Calculated properties

| Formula | Space group | Case | Method | Result |
|---|---|---|---|---|
| TaNbCN | R-3m | +1.2% uniaxial strain along [0001] | DFT (r2SCAN) | volume 11.1 Å³/atom |
| Mn2Ga3 | P-3m1 | spins alternating (11-20) planes | DFT (r2SCAN) | net magnetic moment 0.00 μB/atom |